DFT results

SrHf(PO4)2 [C2/m] by r2SCAN (remark: without LO-TO splitting) -> highest Γ-point phonon frequency 1209 cm^-1
Ga3Al2SiSb4 [#5] by r2SCAN -> ρ 4.69 g/cc, ΔE vs. competing phases 70 meV/atom, atomization energy per atom 3.18 eV/atom, Fermi-level density of states 0.28 per eV per atom
CdZnTe2 [I-42d] by HSE06 -> computed bandgap energy 1.88 eV
Y2PdCd [Fm-3m], wavelength: 633, thickness: 10 by PBEsol -> CIE 1976 colour parameter b* 11, chroma C* 14, planar-surface α_s 42 %, daylight transmittance at a film thickness of 10 nm 52 %, hyperbolic bandwidth 0.00 eV, 633 nm reflectivity contrast between light polarizations 0 points
Sr2(O2)(OH)2 [#12] by HSE06 -> computed lowest direct bandgap 5.42 eV
NaTa(BO3)2 [#148] by r2SCAN -> ρ 4.88 g/cc, ΔE vs. competing phases 20 meV/atom, atomization energy per atom 6.58 eV/atom
La6MoO12 [R-3], temperature: 300 by r2SCAN -> lattice thermal conductivity along the most conductive direction at 300 K (BTE, r2SCAN) 3.43 W/m·K, minimum principal component of κ_ph(300 K) from the BTE at the r²SCAN level 2.79 W/m·K, anisotropy factor κ_lat(max)/κ_lat(min) at T = 300 K from the BTE with the r2SCAN meta-GGA 1.23, lattice contribution to the thermal conductivity at 300 K (directional average, single isotope per element, r2SCAN + BTE) 3.00 W/m·K, mean relative phonon linewidth at 300 K (r2SCAN) 3.3 %, relative coherence contribution to the lattice thermal conductivity at 300 K (r2SCAN) 14 %
CuTaS2 [#194] by r2SCAN -> net spin moment 0.00 μ_B/atom
CdSb2O4 [#12] by r²SCAN+rVV10 -> m_h* along the heaviest direction 18.06 m₀, VB1–VB2 splitting at the VBM 0.16 eV, minimum CB to CB+1 separation ΔE_min around the CBM 0.23 eV, minimum energy spacing between the highest and second-highest valence bands near the band edge 0.10 eV
tetradymite-type Bi2Te2Se by r²SCAN+D3 -> ρ 7.56 g/cc, ΔE vs. competing phases -12 meV/atom; vs lab value: density = 8.08 g/cm³ (kawazulite, calculated from X-ray cell)
BaCu2Al2 [I4/mmm] by PBEsol -> net spin moment 0.00 μ_B/atom
RaAcPt2 [#11] by r2SCAN -> average volume per atom 29.8 A^3/atom
PbBrF [#62] by r²SCAN+rVV10 -> net spin moment 0.00 μ_B/atom
RaCeN2 [#194] by r2SCAN -> net spin moment 0.00 μ_B/atom
Na2NiRuAs2 [#129] by r²SCAN, from the Fermi surface -> mean free-carrier plasma frequency ω_pl 3.54 eV
Li2MnBr4 [#65] by r²SCAN+U+rVV10 (remark: or more) -> maximum directional electron effective mass 50 m₀, m_h* along the heaviest direction 50 m₀
RbBr2Cl [Pmc21] by r²SCAN+rVV10 -> average volume per atom 34.0 A^3/atom
LiCoSi4 [I4/mcm] by r2SCAN -> formation energy per atom -0.12 eV/atom
RbCu2Te2 [#139] by PBEsol -> net spin moment 0.00 μ_B/atom
K2ZrF6 [#189] by HSE06 -> computed lowest direct bandgap 9.03 eV
NbSe2Cl2 [#12] by r²SCAN+rVV10 -> m_h* along the heaviest direction 6.52 m₀, VB1–VB2 splitting at the VBM 1.11 eV, minimum CB to CB+1 separation ΔE_min around the CBM 0.87 eV, minimum energy spacing between the highest and second-highest valence bands near the band edge 0.89 eV, mean in-plane effective mass of electrons m_e* 0.70 m₀
NaAu5Cd4 [#123] by r²SCAN+rVV10 -> net spin moment 0.00 μ_B/atom
PbHgO3 [#167] by PBEsol -> formation energy per atom -0.64 eV/atom
K2CrO4 [Pnma] by r²SCAN+rVV10 -> formation energy per atom -2.18 eV/atom; vs lab value: formation enthalpy = -1403.7 kJ/mol (298 K)